Calculated properties

PBEsol predicts that Al2GaP3 (space group C222, #21) ((010)-plane biaxial strain: -1%) has a longest Al–X distance (X = first-shell neighbor) of 2.359 Å and a relative change in the (010) interplanar spacing of 0.990 %.
PBEsol gives AlCu2O4Sc (space group C2/m, #12) ((001)-plane biaxial strain: +0.5%) a longest Al–X distance (X = first-shell neighbor) of 1.969 Å and a relative change in the (001) interplanar spacing of -0.424 %.
PBEsol predicts that GaAlNP (space group Pmc21) has a longest Al–X distance (X = first-shell neighbor) of 1.901 Å.
PBE predicts that ordered ZnGa0.5Al1.5O4 (space group Cm, #8) ((001)-plane biaxial strain: +1.5%) has a longest Al–X distance (X = first-shell neighbor) of 2.066 Å and a relative change in the (001) interplanar spacing of -1.580 %.
PBE predicts that ordered In0.125Ga0.5Al0.375N (space group Cm, #8) (under uniaxial strain of +2% in the [001] direction) has a longest Al–X distance (X = first-shell neighbor) of 1.952 Å and a mean transverse normal strain of -0.475 %.
PBE+D3(BJ) predicts that AlB7N6P2 (space group Pm) (at 0.5 GPa) has a longest Al–X distance (X = first-shell neighbor) of 2.717 Å and a ΔV/V_0 of -1.856 %.
PBE+D3(BJ) predicts that AlB3N4 (space group Imm2, #44) has a longest Al–X distance (X = first-shell neighbor) of 1.697 Å.
PBEsol predicts that Al2TaTi (space group Amm2, #38) has a longest Al–X distance (X = first-shell neighbor) of 2.883 Å.
PBEsol predicts that ordered Ga0.75Al0.25P (space group Amm2, #38) ((001)-plane biaxial strain: -0.75%) has a longest Al–X distance (X = first-shell neighbor) of 2.355 Å and a relative change in the (001) interplanar spacing of 0.704 %.
PBEsol predicts that Nb3Al5 (space group Pmmm) (-1.5% biaxial strain in the (001) plane) has a longest Al–X distance (X = first-shell neighbor) of 3.031 Å and a relative change in the (001) interplanar spacing of 1.311 %.
PBE predicts that Al3Ru2Ti3 (space group Pmm2, #25) has a longest Al–X distance (X = first-shell neighbor) of 3.210 Å.
r²SCAN predicts that ordered TiTa0.5Nb0.5Al6 (space group Pmmm, #47) (under uniaxial strain of -2% in the [100] direction) has a longest Al–X distance (X = first-shell neighbor) of 2.897 Å and a mean transverse normal strain of 0.534 %.